Compound & System & Method & Remark & ¹⁷O NMR quadrupolar coupling parameter C_Q [MHz] & η (EFG) \\
\hline
a-InGaZnO4 cooled at a rate of 270 × 10¹² K/s & O atom (bonded to 1 In and 2 Ga; to 1 In, 2 Ga and 1 Zn without the defect; 2.37 Å from the defect) at interstitial H (charge -1; as a hydroxyl; nearest metals Ga at 2.3 Å, Ga at 2.3 Å, Zn at 2.4 Å, Zn at 2.5 Å and In at 3.2 Å) & r²SCAN & such values missed their lab check; a learned potential made the glass; metals trap two of the electrons, and in HSE06 such forms are almost never as stable as charge +1; includes a lasting rearrangement of the glass & 3.63 & 0.79 \\